When FeNi12Sb3 [P4/mmm] is calculated with r2SCAN, the electric field gradient Vzz at Fe is 0.47 ×10²¹ V/m² and the ηQ(Fe) is 0.00.

When WK2OCl5 [I4mm] is calculated with r2SCAN+U+rVV10, the electric field gradient Vzz at K is 0.78 ×10²¹ V/m², the ηQ(K) is 0.38, the magnitude of the K quadrupole coupling constant is 1.14 MHz, the highest nuclear quadrupole resonance frequency of potassium is 0.581 MHz, the electric field gradient Vzz at W is -15.6 ×10²¹ V/m² and the ηQ(W) is 0.00.

When Sr2GaTcO6 [Fm-3m] is calculated with r2SCAN, the electric field gradient Vzz at Sr is 0.00 ×10²¹ V/m², the electric field gradient Vzz at Ga is 0.00 ×10²¹ V/m², the electric field gradient Vzz at Tc is 0.00 ×10²¹ V/m², the electric field gradient Vzz at O is 6.62 ×10²¹ V/m², the ηQ(O) is 0.00 and the magnitude of the O quadrupole coupling constant is 4.10 MHz.

When Y5AuTe4 [I4/m] is calculated with r2SCAN+rVV10, the electric field gradient Vzz at Te is 5.08 ×10²¹ V/m² and the ηQ(Te) is 0.72.

When WBaN3 [P21/c] is calculated with r2SCAN, the electric field gradient Vzz at Ba is -4.68 ×10²¹ V/m², the ηQ(Ba) is 0.79, the magnitude of the Ba quadrupole coupling constant is 26.7 MHz, the highest nuclear quadrupole resonance frequency of barium is 14.7 MHz, the electric field gradient Vzz at W is 28.1 ×10²¹ V/m² and the ηQ(W) is 0.73.

When Sn2CaS5 [Pmmn] is calculated with r2SCAN+rVV10, the electric field gradient Vzz at Ca is 2.52 ×10²¹ V/m², the ηQ(Ca) is 0.81, the magnitude of the Ca quadrupole coupling constant is 2.49 MHz, the highest nuclear quadrupole resonance frequency of calcium is 0.496 MHz, the electric field gradient Vzz at Sn is -14.0 ×10²¹ V/m² and the ηQ(Sn) is 0.95.

When ZrZnCs2S4 [Fddd] is calculated with r2SCAN+rVV10, the electric field gradient Vzz at Cs is 5.75 ×10²¹ V/m², the ηQ(Cs) is 0.53, the magnitude of the Cs quadrupole coupling constant is 0.477 MHz, the highest nuclear quadrupole resonance frequency of cesium is 0.099 MHz, the electric field gradient Vzz at Zn is -2.39 ×10²¹ V/m² and the ηQ(Zn) is 0.09.

We ran r2SCAN on vimsite (calcium metaborate dihydrate) and found that its electric field gradient Vzz at Ca is 2.43 ×10²¹ V/m², its ηQ(Ca) is 0.75, its magnitude of the Ca quadrupole coupling constant is 2.39 MHz, its highest nuclear quadrupole resonance frequency of calcium is 0.482 MHz, its electric field gradient Vzz at B is 0.36 ×10²¹ V/m² and its ηQ(B) is 0.65.

When Mn2CoRh [Imm2] is calculated with r2SCAN, the electric field gradient Vzz at Co is -1.33 ×10²¹ V/m², the ηQ(Co) is 0.93, the magnitude of the Co quadrupole coupling constant is 13.5 MHz, the highest nuclear quadrupole resonance frequency of cobalt is 2.63 MHz, the electric field gradient Vzz at Rh is 3.20 ×10²¹ V/m² and the ηQ(Rh) is 0.85.

We ran r2SCAN+U on PuU3Cs2O12 [R-3m] and found that its electric field gradient Vzz at Cs is 0.055 ×10²¹ V/m², its ηQ(Cs) is 0.00, its magnitude of the Cs quadrupole coupling constant is 0.0045 MHz and its highest nuclear quadrupole resonance frequency of cesium is 0.001 MHz.

We ran r2SCAN+U on In2AlMoO6 [R3] and found that its electric field gradient Vzz at Al is 0.165 ×10²¹ V/m², its ηQ(Al) is 0.01, its magnitude of the Al quadrupole coupling constant is 0.584 MHz, its highest nuclear quadrupole resonance frequency of aluminum is 0.175 MHz, its electric field gradient Vzz at Mo is 0.37 ×10²¹ V/m² and its ηQ(Mo) is 0.05.

When VScC2 [P63/mmc] is calculated with r2SCAN, the electric field gradient Vzz at Sc is -0.34 ×10²¹ V/m², the ηQ(Sc) is 0.00, the magnitude of the Sc quadrupole coupling constant is 1.81 MHz, the highest nuclear quadrupole resonance frequency of scandium is 0.388 MHz, the electric field gradient Vzz at V is -4.89 ×10²¹ V/m² and the ηQ(V) is 0.00.

We ran r2SCAN on W2Bi3SbO12 [P1] and found that its electric field gradient Vzz at Sb is -37.9 ×10²¹ V/m², its ηQ(Sb) is 0.27, its magnitude of the Sb quadrupole coupling constant is 498 MHz and its highest nuclear quadrupole resonance frequency of antimony is 147 MHz.

When BaRhP [P213] is calculated with r2SCAN, the electric field gradient Vzz at Ba is -7.10 ×10²¹ V/m², the ηQ(Ba) is 0.00, the magnitude of the Ba quadrupole coupling constant is 40.5 MHz, the highest nuclear quadrupole resonance frequency of barium is 20.3 MHz, the electric field gradient Vzz at Rh is 7.42 ×10²¹ V/m² and the ηQ(Rh) is 0.00.

When Al2Ni4Ti3 [P-3m1] is calculated with r2SCAN, the electric field gradient Vzz at Al is -0.86 ×10²¹ V/m², the ηQ(Al) is 0.00, the magnitude of the Al quadrupole coupling constant is 3.05 MHz and the highest nuclear quadrupole resonance frequency of aluminum is 0.914 MHz.

When BaCoPaO5 [C2/c] is calculated with r2SCAN+U, the electric field gradient Vzz at Ba is 19.9 ×10²¹ V/m², the ηQ(Ba) is 0.44, the magnitude of the Ba quadrupole coupling constant is 114 MHz, the highest nuclear quadrupole resonance frequency of barium is 58.8 MHz, the electric field gradient Vzz at Co is 15.6 ×10²¹ V/m² and the ηQ(Co) is 0.58.

We ran r2SCAN on GaNbFe2 [P4/mmm] and found that its electric field gradient Vzz at Fe is -1.64 ×10²¹ V/m², its ηQ(Fe) is 0.84, its electric field gradient Vzz at Nb is 0.58 ×10²¹ V/m², its ηQ(Nb) is 0.00, its magnitude of the Nb quadrupole coupling constant is 4.49 MHz and its highest nuclear quadrupole resonance frequency of niobium is 0.748 MHz.

We ran r2SCAN on Sc5ZrAl3 [P63/mcm] and found that its electric field gradient Vzz at Zr is -3.15 ×10²¹ V/m², its ηQ(Zr) is 0.08, its magnitude of the Zr quadrupole coupling constant is 13.4 MHz, its highest nuclear quadrupole resonance frequency of zirconium is 4.02 MHz, its electric field gradient Vzz at Al is 0.83 ×10²¹ V/m² and its ηQ(Al) is 0.12.

When In2PdRh [P4/mmm] is calculated with r2SCAN, the electric field gradient Vzz at In is -1.60 ×10²¹ V/m², the ηQ(In) is 0.00, the magnitude of the In quadrupole coupling constant is 29.9 MHz and the highest nuclear quadrupole resonance frequency of indium is 4.98 MHz.

We ran r2SCAN on InRh2Nd2 [P4/mbm] and found that its electric field gradient Vzz at Rh is 8.14 ×10²¹ V/m², its ηQ(Rh) is 0.09, its electric field gradient Vzz at In is 6.80 ×10²¹ V/m², its ηQ(In) is 0.00, its magnitude of the In quadrupole coupling constant is 127 MHz and its highest nuclear quadrupole resonance frequency of indium is 21.2 MHz.

When Cu4NaSb2 [R-3m] is calculated with r2SCAN, the electric field gradient Vzz at Na is -0.14 ×10²¹ V/m², the ηQ(Na) is 0.00, the magnitude of the Na quadrupole coupling constant is 0.356 MHz, the highest nuclear quadrupole resonance frequency of sodium is 0.178 MHz, the electric field gradient Vzz at Sb is -4.36 ×10²¹ V/m² and the ηQ(Sb) is 0.00.

We ran r2SCAN on PtRuMnV [Pmmm] and found that its electric field gradient Vzz at V is 0.91 ×10²¹ V/m², its ηQ(V) is 0.68, its magnitude of the V quadrupole coupling constant is 1.14 MHz, its highest nuclear quadrupole resonance frequency of vanadium is 0.233 MHz, its electric field gradient Vzz at Mn is 0.43 ×10²¹ V/m² and its ηQ(Mn) is 0.57.

When FeRbSeS [C2/m] is calculated with r2SCAN+rVV10, the electric field gradient Vzz at Se is -12.1 ×10²¹ V/m², the ηQ(Se) is 0.56, the electric field gradient Vzz at S is -4.75 ×10²¹ V/m², the ηQ(S) is 0.11, the magnitude of the S quadrupole coupling constant is 7.97 MHz and the highest nuclear quadrupole resonance frequency of sulfur is 3.99 MHz.

We ran r2SCAN+U+rVV10 on C10H16CoO10 [P-1] and found that its electric field gradient Vzz at Co is 10.8 ×10²¹ V/m², its ηQ(Co) is 0.49, its magnitude of the Co quadrupole coupling constant is 109 MHz and its highest nuclear quadrupole resonance frequency of cobalt is 22.8 MHz.

We ran r2SCAN on Mn2SiB2 [Cmmm] and found that its electric field gradient Vzz at B is -0.47 ×10²¹ V/m², its ηQ(B) is 0.63, its magnitude of the B quadrupole coupling constant is 0.456 MHz and its highest nuclear quadrupole resonance frequency of boron is 0.243 MHz.

We ran r2SCAN on Au3Y2La2 [I213] and found that its electric field gradient Vzz at La is -8.48 ×10²¹ V/m², its ηQ(La) is 0.00, its magnitude of the La quadrupole coupling constant is 42.2 MHz, its highest nuclear quadrupole resonance frequency of lanthanum is 9.05 MHz, its electric field gradient Vzz at Y is -0.30 ×10²¹ V/m² and its ηQ(Y) is 0.00.

We ran r2SCAN on K2ZnGeF6 [R-3] and found that its electric field gradient Vzz at K is 0.56 ×10²¹ V/m², its ηQ(K) is 0.00, its magnitude of the K quadrupole coupling constant is 0.812 MHz, its highest nuclear quadrupole resonance frequency of potassium is 0.406 MHz, its electric field gradient Vzz at Zn is 0.26 ×10²¹ V/m² and its ηQ(Zn) is 0.00.

When PdNiMg2Ge2 [Ibam] is calculated with r2SCAN, the electric field gradient Vzz at Ge is -4.74 ×10²¹ V/m², the ηQ(Ge) is 0.16, the magnitude of the Ge quadrupole coupling constant is 22.5 MHz and the highest nuclear quadrupole resonance frequency of germanium is 3.74 MHz.

When Au3MgSr2As4 [P-4m2] is calculated with r2SCAN, the electric field gradient Vzz at Sr is 1.79 ×10²¹ V/m², the ηQ(Sr) is 0.07, the magnitude of the Sr quadrupole coupling constant is 13.2 MHz, the highest nuclear quadrupole resonance frequency of strontium is 2.19 MHz, the electric field gradient Vzz at Mg is -0.35 ×10²¹ V/m² and the ηQ(Mg) is 0.00.

We ran r2SCAN+U on bismuth manganese trioxide [Cc] and found that its electric field gradient Vzz at Bi is -27.6 ×10²¹ V/m², its ηQ(Bi) is 0.06, its magnitude of the Bi quadrupole coupling constant is 282 MHz, its highest nuclear quadrupole resonance frequency of bismuth is 47.0 MHz, its electric field gradient Vzz at Mn is 1.40 ×10²¹ V/m² and its ηQ(Mn) is 0.67.

We ran r2SCAN on Al2Zn9Ca [I41/amd] and found that its electric field gradient Vzz at Ca is 0.22 ×10²¹ V/m², its ηQ(Ca) is 0.00, its magnitude of the Ca quadrupole coupling constant is 0.221 MHz, its highest nuclear quadrupole resonance frequency of calcium is 0.047 MHz, its electric field gradient Vzz at Al is -1.45 ×10²¹ V/m² and its ηQ(Al) is 0.67.

We ran r2SCAN+rVV10 on RhInCl6 [C2] and found that its electric field gradient Vzz at In is 3.28 ×10²¹ V/m², its ηQ(In) is 0.23, its magnitude of the In quadrupole coupling constant is 61.3 MHz, its highest nuclear quadrupole resonance frequency of indium is 10.2 MHz, its electric field gradient Vzz at Rh is -0.53 ×10²¹ V/m² and its ηQ(Rh) is 0.51.